DFT results

With DFT-HSE06, we obtain for the (001) surface of scheelite LuNbO4 (I41/a) (5.4 Å film) a calculated smallest direct gap of 5.937 eV.

With DFT-HSE06, we obtain for Cd substituting for Ga in TaPt9Ga2 (P4/mmm) (1 in 8) (remark: doubtful: it includes the strain energy of another functional's geometry) a substitution energy of 1.01 eV.

Calculations on Mg_In in Pd3Cu2In (C2/m, monoclinic) (1 in 6) with DFT-r2SCAN yield a lattice constant a of 4.179 Å, a lattice constant b of 12.54 Å, a lattice constant c of 6.618 Å, a mean distance from the doped site to its 14 nearest neighbours of 2.874 Å and a change in volume per atom of -0.691 %.

With r²SCAN+rVV10, we obtain for Zn_Ga in Zr2PdNiCu2Ga2 (P-4m2, tetragonal) (1 in 8) a density of states within about 0.4 eV of the Fermi level of 0.429 states/eV per atom.